InGaAl2P4 (space group P-42m) was studied in r2SCAN, where its unit-cell parameter a equals 5.579 Å, its unit cell dimension c equals 5.555 Å, its density ρ equals 3.480 g/cm^3, its mean nearest-neighbour distance equals 2.396 Å, its smallest first-neighbour distance of indium equals 2.516 Å and its largest In–ligand distance in the first coordination shell equals 2.516 Å.

Within PBEsol, Cd₂Pb₄Se₃Te₃ (space group Cm, #8) is found to have a unit-cell parameter a of 14.30 Å, a b of 4.347 Å, a unit cell dimension c of 12.22 Å, a density ρ of 8.081 g/cm^3, a mean nearest-neighbour distance of 2.962 Å and an angle between the a and c axes of the conventional cell of 115.1 degrees.